Simulation summary

We ran HSE on Al₃BN₄ (R3m) and found that its calculated Eg is 4.23 eV. When ScP₂ (P6/mmm) is calculated with MS0, the calculated Eg is 0.00 eV. We ran TASK on CoPdAg₂In (P3m1) ((0001)-plane biaxial strain: +2.4%, cell clamped out of plane) and found that its calculated Eg is 0.00 eV. We ran HISS on InGaNBi (Pm) and found that its calculated Eg is 0.00 eV. When Ca2SnGeSe4 (P2/m) (-2.25% biaxial strain in the (001) plane) is calculated with DD-PBE0, the calculated Eg is 1.54 eV. When CuPd2Sn (Fm-3m) (on the lattice of HfPd2Sn) is calculated with HSE, the calculated Eg is 0.00 eV. When Y₂ScInN₄ (I4/mmm) is calculated with DD-RSH-CAM, the calculated Eg is 1.41 eV. When Mo₃W₂Al (P4/mmm) is calculated with HISS, the calculated Eg is 0.00 eV. When SrCaTe₂ (R3̄m) is calculated with HSE, the calculated Eg is 2.39 eV. We ran DD-r2SCANH on MoSTe (Cm) (+3% axial strain in the [010] direction) and found that its calculated Eg is 1.04 eV. When ScMoN₃ (Pmc2₁) is calculated with r2SCAN+SOC, the calculated Eg is 1.07 eV. We ran GGA-PBEsol on GaAlPAs (R3m) (-2% axial strain in the [0001] direction) and found that its calculated Eg is 1.01 eV. When Ta₃In (P4/mmm) (+1.6% axial strain in the [001] direction) is calculated with SCAN, the calculated Eg is 0.00 eV. When BaGaAlSe₄ (P4/nbm) ((001)-plane biaxial strain: +1.5%, cell clamped out of plane) is calculated with r2SCANh, the calculated Eg is 2.98 eV. When AlBAs₂ (P4̄m2) (+1.6% axial strain in the [001] direction) is calculated with r²SCAN, the calculated Eg is 0.86 eV. When Y₂Pt₃AuAl₂ (P3m1) (constrained to the Y₂Pt₃NiAl₂ lattice) is calculated with r²SCAN, the calculated Eg is 0.00 eV. We ran r²SCAN on Cd2SnSiAs4 (I-42m) (on the lattice of Cd2SnGeAs4) and found that its calculated Eg is 0.00 eV. When Co₂Si₃Ge (Pn3̄m) is calculated with r²SCAN, the calculated Eg is 0.00 eV. We ran OFR2 on BaSrBi2O2S3 (Cm) and found that its calculated Eg is 1.72 eV. We ran r²SCAN on LaCoP (I4₁md) (under biaxial strain of +0.8% in the (001) plane) and found that its calculated Eg is 0.00 eV. We ran HSE on ScAlN₂ (I4₁/amd) (under biaxial strain of +1.5% in the (001) plane) and found that its calculated Eg is 2.14 eV. We ran r2SCAN-L on BaTl₂Te₄ (Cccm) and found that its calculated Eg is 0.19 eV. We ran TASK on BaNiO2 (Cmcm) (+1.2% shear strain between [001] and [010]) and found that its calculated Eg is 0.94 eV. When Ca2AuBi (Fm-3m) (-1.5% biaxial strain in the (001) plane) is calculated with HSE, the calculated Eg is 0.00 eV.